Q: What does DFT (LDA) give for a neutral As vacancy (VAs) in wurtzite GaAs (36-site supercell, μ_Ga at the Ga-rich limit)?
A: The formation energy is 2.6 eV.

Q: What does PET-OMat-S+D3(BJ) (machine-learned potential) give for a neutral As vacancy (VAs) in Cd<sub>3</sub>ZnLi<sub>4</sub>As<sub>4</sub> (No. 215) (pure-element reservoirs, 24-atom supercell)?
A: The formation energy is 2.2 eV.

Q: What does PET-MAD-S 1.6 (machine-learned potential) give for a neutral Zr-on-Ta antisite in ZrTaC2 (R-3m) (28-atom cell, from the pure elements)?
A: The formation energy is -0.6 eV.

Task: estimate the DFT-PBE result for a neutral Ga vacancy (VGa) in Sc<sub>3</sub>GaO<sub>6</sub> (No. 148) (pure-element reservoirs, 40-atom supercell).
Answer: formation energy 9.2 eV

Q: What does PET-OMat-S (machine-learned potential) give for a neutral Hf vacancy (VHf) in TiHfO<sub>4</sub> (No. 119) (pure-element reservoirs, 30-atom supercell)?
A: The formation energy is 16.5 eV.

Task: estimate the SevenNet-l3i5 (machine-learned potential) result for a neutral Si vacancy (VSi) (site 2 of 2) in Ge<sub>3</sub>Si<sub>3</sub>N<sub>8</sub> (No. 5) (pure-element reservoirs, 28-atom supercell).
Answer: formation energy 10.2 eV

Q: What does MACE-MPA-0 (machine-learned potential) give for the neutral Te self-interstitial (Te<sub>i</sub>) in CdMg<sub>3</sub>Te<sub>4</sub> (No. 215) (pure-element reservoirs, 32-atom supercell)?
A: The formation energy is 1.6 eV.

Q: What does DFT-PBEsol give for a neutral Zn-on-Cd antisite defect (ZnCd) in Zn<sub>2</sub>CdMgO<sub>4</sub> (No. 156) (pure-element reservoirs, 32-atom supercell)?
A: The formation energy is -1.1 eV.